Computed values

formula  method  remark  enthalpy of reaction at 298 K [kJ mol⁻¹]  ΔG_rxn at 298 K and 1 bar [kJ mol⁻¹]  ΔG_rxn at 500 K and 1 bar [kJ mol⁻¹]  ΔG_rxn at 700 K and 1 bar [kJ mol⁻¹]
the gas-phase reaction In(nPr)3 → InH(nPr)2 + propene  ωB97M-V//PBE0-D3(BJ)  not checked against measurements  90.5  38  -1  -40